First-principles data

BaSrCdAs2 (Cmc21) (-3% biaxial strain in the (001) plane, other dimensions held) was studied in r2SCAN meta-GGA, where its lowest Γ-point phonon frequency excluding acoustic modes (imaginary reported as negative) equals 63.75 cm⁻¹.
Within HSE06 hybrid DFT, K2AuCuS2 (C2/m, #12) is found to have a calculated band gap of 2.26 eV.